Simulation summary

the gas-phase dissociative electron attachment e⁻ + Hf(NEt2)3 → Hf(NEt2)2⁻ + NEt2; ωB97M-V//ωB97X-D3(BJ) (remark: not checked against measurements); thermochemical onset at 0 K 3.80 eV
OH-terminated amorphous Al2O3 (7.2 OH nm⁻²), inhibitor layer of butyl(dimethylamino)dimethylsilane (bound by SiMe2(nBu)(NMe2) + H* → SiC6H15* + C2H7N), 1.11 nm² surface unit cell, packing density 0.9 molecules/nm²; r2SCAN+rVV10 (remark: one patch of a glass that a learned potential made; the slab has a lower form); average length of the Si–O bonds anchoring the molecules to the surface 1.62 Å; mean Bader (QTAIM) charge of a molecule's largest adsorbed fragment 0.83 e; Δμ per cell vs. the uninhibited surface (positive for positive end outward) -0.03 e Å
the gas-phase reaction CoH(PF3)4 → CoH(PF3)3 + PF3; a collision-limit estimate on CCSD(T)//PBE0-D3(BJ) with Lindemann falloff (remark: not checked against measurements); log10 of the upper-bound rate coefficient in s⁻¹ (300 °C, 100 Pa N2 buffer gas) 1.9
surface reaction IrF6(ads) + AlH2(ads) → IrF5(ads) + AlH2F(ads) on Ir(111); rev-vdW-DF2 (remark: this method missed its lab check; a bond is so stretched that an adsorbate may be little more than its pieces; a lower path, on which other bonds change too, may exist); activation energy relative to the separately adsorbed reactants 0.16 eV
glassy InGaZnO4, Zn atom (bonded to 6 O; 3.89 Å from the defect) at interstitial H (charge -1; as H on metal; nearest metals In at 1.8 Å, In at 2.0 Å, Ga at 2.7 Å, Zn at 2.7 Å and Zn at 3.0 Å); LAK on r2SCAN geometries (remark: such values missed their lab check; a learned potential made the glass; usually not the lowest form at this charge; includes a lasting rearrangement of the glass; the sign means little, as η is near 1); electric quadrupole interaction constant C_Q(⁶⁷Zn) -17.3 MHz
the Σ7 (111) twist grain boundary in fluorite CoSi2; LAK + Landauer transport (remark: the same calculation in r2SCAN missed its lab check on pure metals' clean boundaries); AR 2.10 fΩ m²; ⟨R⟩, average electron reflection probability 63.2 %; specific Landauer conductance (per unit area) 0.3010 ×10¹⁵ S/m²
MgNi2Sn (Fm-3m); r2SCAN+SOC (remark: not checked against measurements); electron-phonon interaction constant lambda 0.337; transport lambda from the Eliashberg transport spectral function, 2∫α²_trF(ω)/ω dω 0.384; logarithmic mean phonon energy, ω_log 12.9 meV
wurtzite GaN with Ca on 6.25% of the cation sites and compensating vacancies on 2.08% of the N sites, stress-free, one quasi-random Ga45Ca3N47 cell, single domain; r2SCAN+rVV10 (remark: not checked against measurements); stress-form piezoelectric constant (e33) 1.08 C/m2; stress-form piezoelectric constant (e31) -0.41 C/m2; stress-form piezoelectric constant (e15) -0.31 C/m2; substrate-clamped piezoelectric coefficient (e31,f) -0.72 C/m2
otherwise hydrogen-terminated Si(110) surface, band of the antisymmetric Si-H stretch of SiH3 bonded to Si (one mode per cell) at the reacting site after the step SiH3Cl(g) → SiH3* + Cl* (at two bonded surface atoms (bare Si and bare Si)), 1.3 nm² surface cell; GGA-PBEsol (remark: not checked against measurements; the product may have lower forms; rough, from few k-points); IR intensity per cell summed over both in-plane directions 85 km/mol
MgCu2-type Al2Sc, (001) single crystal, in-plane transport perpendicular to [110], fully diffuse surface scattering (p = 0); r2SCAN + a Boltzmann size-effect model (remark: not checked against measurements; its bulk resistivity comes from a calculation that missed its lab check); line resistivity at 295 K (5 nm CD, aspect ratio 1) 41.9 μΩ cm; line resistivity at 295 K (10 nm CD, aspect ratio 1) 28.9 μΩ cm; line resistivity at 295 K (20 nm CD, aspect ratio 1) 22.2 μΩ cm
beta-gallia, vacancy–vacancy defect pair (V_O–V_O), charge +2, on the O site with 3 Ga at 1.84 to 1.94 Å, atom: Ga with 2 O at 1.86 Å and 1 Ga at 2.50 Å, 1.4 Å from the defect; PBEsol ΔSCF on r2SCAN geometries (remark: such values missed their lab check, which had only other elements); ΔE_B(Ga 2p) relative to the same site in the perfect lattice 0.93 eV; Ga 2p binding energy minus its site-averaged value in the defect-free lattice 1.00 eV
(10-10) face of AlN with no preadsorbed species, etch step HBr(g) → Br (on 1 Al) + H (on 1 N) (HBr splitting its H-Br bond, starting over Al and N), cell area 0.93 nm²; rev-vdW-DF2//r2SCAN+rVV10 (remark: not checked against measurements); relative energy of the product (separated reactants = 0) -3.29 eV